DFT results

When SrNi2Si2 in I4/mmm, No. 139 is calculated with DFT-LDA, the DOS within ~0.2 eV of EF is 0.590 states/eV per atom.

We ran mBEEF on a (010) slab of Rb2AgCl7 in C2/m, No. 12 (thickness t = 13.7 Å) and found that its calculated lowest direct bandgap is 0.946 eV.

When germanium-site gallium (Ga_Ge) (site 4 of 6) in Ge3Si in P2_1/m, No. 11 (substituted fraction x = 1/24) is calculated with r2SCAN+SOC, the ΔE_sub is 0.24 eV.

We ran HISS on a (110) slab of CoNiCu in P4mm, No. 99 (thickness t = 5.2 Å) and found that its DOS within ~0.2 eV of EF is 0.251 states/eV per atom, its spin polarisation near the Fermi level is 0.81 % and its maximum site-projected spin moment is 2.237 μ_B.

We ran HSE06 hybrid DFT on Mg2La2BiSbO in Cmcm and found that its calculated Eg is 0.00 eV.

When HfNiGe2 in P2_1/m, No. 11 is calculated with GGA-PBEsol, the lattice parameter c is 8.602 Å, the volumetric mass density is 10.24 g/cc, the ⟨dNN⟩ is 2.413 Å and the average bond length from Ge to its 3 closest atoms is 2.356 Å.

When the (100) surface of MgLaPt in P4/nmm (4.2 Å film) is calculated with GGA-PBEsol, the surface energy γ is 0.80 J/m^2.

When Ta5Mo in C2/m, No. 12 is calculated with r2SCAN meta-GGA, the shortest interatomic distance is 2.763 Å.